trisilylamine adsorbed on bare monoclinic HfO2(001), undissociated, 0.95 molecules/nm² by RPBE-D3//r2SCAN+rVV10 (remark: not checked against measurements; the surface is metastable, as it has a lower form; at best metastable, as a reacted form is lower in r2SCAN+rVV10; a bond of the surface opens) -> adsorption energy, negative when adsorption is favourable -1.47 eV
NiSi in Pnma, no. 62, Al–Al solute pair (both atoms on Si lattice sites), MnP-type, supercell with 96 lattice sites, 2.98 Å apart after relaxation, sites 3.16 Å apart in the perfect lattice, 2 host neighbours in common by DFT-r2SCAN (remark: not checked against measurements) -> E$_{bind}$ (> 0 attractive, < 0 repulsive) 0.013 eV
H-terminated 4H-SiC(000$\bar{1}$) (one H per top C) with 6.1 H per nm² replaced by Br, reaction H(surface) + 1/2 Br2(g) → Br(surface) + 1/2 H2(g), cell area 0.98 nm² by rev-vdW-DF2//r2SCAN+rVV10 (remark: r2SCAN+rVV10 missed its lab check on metals; on the hexagonally stacked one of this polytype's two terraces) -> mean energy change of the reaction on going from zero to this coverage 0.26 eV
an extra B atom in amorphous Ti60Ni40, mean over cells, without zero-point energy by PBEsol on rescaled r2SCAN geometries (remark: not checked against measurements; a site's energy may be too low, if the glass itself settled; a most stable site has a host atom moved to another place, and a lower one may have been missed; a learned potential made the glass) -> solution energy at the most stable site per atom, relative to α-rhombohedral B -1.43 eV